First-principles data

SrI2 (P-3m1) by GGA-PBEsol → change of the gap with temperature near 300 K at a fixed lattice -0.544 meV/K, electronic permittivity in PBEsol 3.6, static permittivity in PBEsol 5.8, mean energy of the polar phonons in PBEsol 18 meV
Ni2Na2Rb3F12 (R3m) by r²SCAN+U → net moment 0.16 μB per atom
As2S (P21/m) by HSE → calculated least direct gap 0.40 eV
Co3RhS8 (R-3) by r²SCAN → density 5.09 g/cm³, energy above competing phases -9 meV/atom, cohesive energy 4.10 eV/atom, states at Fermi level 0.24 per eV per atom
CsHgCl3 (I4/mcm) by r²SCAN+rVV10 → energy of formation -1.50 eV per atom
Ir2ThB2 (P6222) by r²SCAN → density 14.00 g/cm³, energy above competing phases 40 meV/atom, cohesive energy 7.29 eV/atom, states at Fermi level 0.57 per eV per atom
LuOs3B2 (Imma), no spin by GGA-PBE → energy of formation -0.32 eV per atom
FeTc3Cs2As4 (P4/nmm) by r²SCAN → largest atomic moment 2.82 μB, magnetisation 0.00 T, size of the spin polarisation at Fermi level 0.0 %, lead of parallel spins over the best other order -235 meV per magnetic atom
V2AlK3O8 (P-3m1) by r²SCAN → density 3.17 g/cm³, energy above competing phases 7 meV/atom, cohesive energy 5.37 eV/atom
TiMnF6 (R-3) by r²SCAN+U → volume 14.0 Å³ per atom
AlMnF5 (Cmcm) by r²SCAN+U → net moment 0.00 μB per atom
RbCsP3 (Fmmm) by HSE → calculated least direct gap 1.40 eV
Pd3Rb2S4 (Fddd) by r²SCAN+rVV10 → net moment 0.00 μB per atom
KPtTl (P63/mmc) by GGA-PBE → net moment 0.00 μB per atom
CrInO3 (R-3) by r²SCAN+U → density 6.36 g/cm³, energy above competing phases 42 meV/atom
CdNaRbSe2 (I-4m2) by HSE → calculated band gap 2.03 eV
PbTl2Br4 (Cc) by r²SCAN+rVV10 → net moment 0.00 μB per atom
Cr2CuSe2SCl (P3m1) by r²SCAN (remark: the magnetic order is undecided) → net moment 0.86 μB per atom
BiRhY (Pnma) by r²SCAN → net moment 0.00 μB per atom
LuBiP2O8 (I-4m2) by HSE → calculated least direct gap 6.27 eV
ThSbI (Pnma), no spin by r²SCAN+rVV10 → calculated least direct gap 0.65 eV
Fe2MnO4 (R3m) by r²SCAN → density 5.10 g/cm³, energy above competing phases 16 meV/atom, cohesive energy 5.19 eV/atom, states at Fermi level 0.38 per eV per atom [observed: Fe2MnO4 (spinel, Fd-3m): density = 5 g/cm³ (X-ray density)]
Co6HfLuB4 (P6/mmm) by r²SCAN → shear modulus 152.4 GPa, Young's modulus 379 GPa
Ru2UY2 (Pbam) by r²SCAN → density 9.02 g/cm³, energy above competing phases 77 meV/atom, cohesive energy 5.66 eV/atom, states at Fermi level 1.05 per eV per atom